DFT results

[DFT (r2SCAN)] La2Y3Mg2 [Cmmm]: 5d orbital population per La atom (occupied states) = 2.6, centroid of the occupied La 5d PDOS (EF = 0) = -1.04 eV, 4f orbital population per La atom (occupied states) = 0.1, centroid of the occupied La 4f PDOS (EF = 0) = -0.69 eV, 4d orbital population per Y atom (occupied states) = 2.2, centroid of the occupied Y 4d PDOS (EF = 0) = -0.94 eV
[r2SCAN+rVV10] Rb3Sr2NpS6 [C2/m]: 4p orbital population per Rb atom (occupied states) = 6.0, VBM-referenced center of mass of the occupied Rb 4p partial DOS = -10.42 eV, 6d orbital population per Np atom (occupied states) = 2.6, 5f orbital population per Np atom (occupied states) = 3.9, VBM-referenced center of mass of the occupied Np 5f partial DOS = -0.99 eV, 3p orbital population per S atom (occupied states) = 5.0
[r2SCAN+rVV10] BaAgVS4 [P21/m]: 3p orbital population per S atom (occupied states) = 4.8, VBM-referenced center of mass of the occupied S 3p partial DOS = -2.47 eV
[DFT (r2SCAN)] K3In(IO3)6 [P-1]: 5p orbital population per I atom (occupied states) = 2.2, VBM-referenced center of mass of the occupied I 5p partial DOS = -4.90 eV, 2p orbital population per O atom (occupied states) = 5.0, VBM-referenced center of mass of the occupied O 2p partial DOS = -2.15 eV
[DFT (r2SCAN)] VFe2Ni9 [P4/mmm]: 3d orbital population per V atom (occupied states) = 4.0, centroid of the occupied V 3d PDOS (EF = 0) = -2.84 eV, 3d orbital population per Fe atom (occupied states) = 6.5, centroid of the occupied Fe 3d PDOS (EF = 0) = -3.90 eV, 3d orbital population per Ni atom (occupied states) = 8.8, centroid of the occupied Ni 3d PDOS (EF = 0) = -2.45 eV
[DFT (r2SCAN)] Ni8SiAs2 [C2/m]: 4p orbital population per As atom (occupied states) = 3.8, centroid of the occupied As 4p PDOS (EF = 0) = -5.50 eV
[DFT (r2SCAN)] Ag6SiO4(SO4) [I41/amd]: 2p orbital population per O atom (occupied states) = 5.0, VBM-referenced center of mass of the occupied O 2p partial DOS = -4.55 eV
[r2SCAN+U] TlFe2SnO6 [P1]: 6s orbital population per Tl atom (occupied states) = 0.8, centroid of the occupied Tl 6s PDOS (EF = 0) = -7.03 eV, 6p orbital population per Tl atom (occupied states) = 0.7, centroid of the occupied Tl 6p PDOS (EF = 0) = -4.92 eV, 3d orbital population per Fe atom (occupied states) = 5.9, centroid of the occupied Fe 3d PDOS (EF = 0) = -5.14 eV
[DFT (r2SCAN)] GaPO4 [R-3]: 2p orbital population per O atom (occupied states) = 5.0, VBM-referenced center of mass of the occupied O 2p partial DOS = -2.41 eV
[DFT (r2SCAN)] MnFe [P-3m1]: 3d orbital population per Mn atom (occupied states) = 5.7, centroid of the occupied Mn 3d PDOS (EF = 0) = -2.81 eV, 3d orbital population per Fe atom (occupied states) = 6.7, centroid of the occupied Fe 3d PDOS (EF = 0) = -2.96 eV
[r2SCAN+rVV10] AuSn4As3 [R3m]: 4s orbital population per As atom (occupied states) = 1.6, centroid of the occupied As 4s PDOS (EF = 0) = -11.38 eV, 4p orbital population per As atom (occupied states) = 3.6, centroid of the occupied As 4p PDOS (EF = 0) = -3.56 eV
[r2SCAN+rVV10] RbZrCl5 [C2/c]: 4p orbital population per Rb atom (occupied states) = 6.0, VBM-referenced center of mass of the occupied Rb 4p partial DOS = -8.56 eV, 4d orbital population per Zr atom (occupied states) = 2.4, 3p orbital population per Cl atom (occupied states) = 5.4, VBM-referenced center of mass of the occupied Cl 3p partial DOS = -1.48 eV
[DFT (r2SCAN)] Hf3VRh2 [P4/mmm]: 5d orbital population per Hf atom (occupied states) = 3.0, centroid of the occupied Hf 5d PDOS (EF = 0) = -2.73 eV, 3d orbital population per V atom (occupied states) = 3.9, centroid of the occupied V 3d PDOS (EF = 0) = -1.67 eV, 4d orbital population per Rh atom (occupied states) = 8.3, centroid of the occupied Rh 4d PDOS (EF = 0) = -3.40 eV
[r2SCAN+rVV10] CaFe2O4-type BaDy2S4: 5p orbital population per Ba atom (occupied states) = 6.0, VBM-referenced center of mass of the occupied Ba 5p partial DOS = -11.93 eV, 5d orbital population per Dy atom (occupied states) = 1.8, 3p orbital population per S atom (occupied states) = 4.9, VBM-referenced center of mass of the occupied S 3p partial DOS = -1.72 eV
[r2SCAN+U+rVV10] Tl2MoBr6 [I4/m]: 6s orbital population per Tl atom (occupied states) = 2.0, VBM-referenced center of mass of the occupied Tl 6s partial DOS = -3.47 eV, 6p orbital population per Tl atom (occupied states) = 0.8, 4d orbital population per Mo atom (occupied states) = 4.6, VBM-referenced center of mass of the occupied Mo 4d partial DOS = -3.16 eV, 4p orbital population per Br atom (occupied states) = 5.3
[DFT (r2SCAN)] NdBC [P212121]: 5d orbital population per Nd atom (occupied states) = 1.9, centroid of the occupied Nd 5d PDOS (EF = 0) = -3.09 eV, 2p orbital population per B atom (occupied states) = 2.4, 2p orbital population per C atom (occupied states) = 3.3, centroid of the occupied C 2p PDOS (EF = 0) = -4.34 eV
[DFT (r2SCAN)] RuSbTe [Pmn21]: 4d orbital population per Ru atom (occupied states) = 7.6, centroid of the occupied Ru 4d PDOS (EF = 0) = -2.19 eV, 5s orbital population per Sb atom (occupied states) = 1.7, centroid of the occupied Sb 5s PDOS (EF = 0) = -9.35 eV, 5p orbital population per Sb atom (occupied states) = 3.1, centroid of the occupied Sb 5p PDOS (EF = 0) = -3.16 eV
[DFT (r2SCAN)] Y3Co2In3 [C2/m]: 4d orbital population per Y atom (occupied states) = 2.1, centroid of the occupied Y 4d PDOS (EF = 0) = -2.02 eV, 3d orbital population per Co atom (occupied states) = 7.8, centroid of the occupied Co 3d PDOS (EF = 0) = -2.29 eV, 5s orbital population per In atom (occupied states) = 1.2, centroid of the occupied In 5s PDOS (EF = 0) = -6.01 eV
[r2SCAN+U] Ti2NbO6 [P-31m]: 3d orbital population per Ti atom (occupied states) = 2.0, VBM-referenced center of mass of the occupied Ti 3d partial DOS = -4.60 eV, 4d orbital population per Nb atom (occupied states) = 2.4, VBM-referenced center of mass of the occupied Nb 4d partial DOS = -6.15 eV, 2p orbital population per O atom (occupied states) = 4.9, VBM-referenced center of mass of the occupied O 2p partial DOS = -4.82 eV
[DFT (r2SCAN)] Sc2Mn2GeSiC [Cm]: 3d orbital population per Sc atom (occupied states) = 1.9, centroid of the occupied Sc 3d PDOS (EF = 0) = -2.54 eV, 3d orbital population per Mn atom (occupied states) = 5.8, centroid of the occupied Mn 3d PDOS (EF = 0) = -2.82 eV, 4s orbital population per Ge atom (occupied states) = 1.4, centroid of the occupied Ge 4s PDOS (EF = 0) = -9.52 eV
[DFT (r2SCAN)] La3Ir3Ga2 [Cmcm]: 5d orbital population per La atom (occupied states) = 2.1, centroid of the occupied La 5d PDOS (EF = 0) = -2.63 eV, 4f orbital population per La atom (occupied states) = 0.2, centroid of the occupied La 4f PDOS (EF = 0) = -1.98 eV, 5d orbital population per Ir atom (occupied states) = 8.1, centroid of the occupied Ir 5d PDOS (EF = 0) = -2.52 eV
[DFT (r2SCAN)] YAlS3 [Pnma]: 4d orbital population per Y atom (occupied states) = 1.7, 3p orbital population per Al atom (occupied states) = 1.7, 3p orbital population per S atom (occupied states) = 4.8, VBM-referenced center of mass of the occupied S 3p partial DOS = -2.35 eV
[DFT (r2SCAN)] Zr2Mo3Mn [R-3m]: 4d orbital population per Zr atom (occupied states) = 3.0, centroid of the occupied Zr 4d PDOS (EF = 0) = -1.81 eV, 4d orbital population per Mo atom (occupied states) = 5.3, centroid of the occupied Mo 4d PDOS (EF = 0) = -2.29 eV, 3d orbital population per Mn atom (occupied states) = 5.6, centroid of the occupied Mn 3d PDOS (EF = 0) = -2.68 eV
[DFT (r2SCAN)] TiVN2 [P4/mmm]: 3d orbital population per Ti atom (occupied states) = 2.4, centroid of the occupied Ti 3d PDOS (EF = 0) = -4.45 eV, 3d orbital population per V atom (occupied states) = 3.5, centroid of the occupied V 3d PDOS (EF = 0) = -3.10 eV, 2p orbital population per N atom (occupied states) = 4.2, centroid of the occupied N 2p PDOS (EF = 0) = -5.50 eV